compound  method  remark  result
isolated Mo adatom on Cu(111) with 25% Ru in the top layer  DFT-PBEsol  not checked against measurements; a lower route may have been missed; the adatom is metastable, as it's lower once it enters or rearranges the surface; it may sink or react before it hops; the added element's arrangement is assumed  adatom migration barrier for hopping in the most favorable direction 0.850 eV; E_exch, barrier for swapping with a top-layer atom 1.110 eV
single Ru adatom on Ru(0001) with 3% in-plane biaxial compression  RPBE  not checked against measurements; functionals disagree on its spin  adatom migration barrier for hopping in the most favorable direction 0.390 eV